compound & case & method & remark & Zr 3d5/2 chemical shift referenced to the substrate's own Zr 3d5/2 line [eV] \\
\hline
bare monoclinic ZrO2(-111) & surface Zr atom (bonded to 6 O, and to O of the adsorbate; 1.4 Å below the adsorbate-free surface's top heavy atom; one of 2 alike) beside reacted dicobalt hexacarbonyl tert-butylacetylene (rearranged), coverage 0.75 per nm² & PBEsol ΔSCF on r²SCAN+rVV10 geometries & its lab check passed, but had no case like this; other products may be lower; less sure for a transition metal in a compound & 0.07 \\